With LAK on r²SCAN geometries, we obtain for a Zn atom (bonded to 4 O at 1.94 to 2.12 Å) in low-density a-InGaZnO4 model with ρ = 4.75 g·cm⁻³ (pristine structure from quench run 5) (remark: such values missed their lab check; a learned potential made the glass) a ⁶⁷Zn quadrupolar coupling constant C_Q of 24.4 MHz.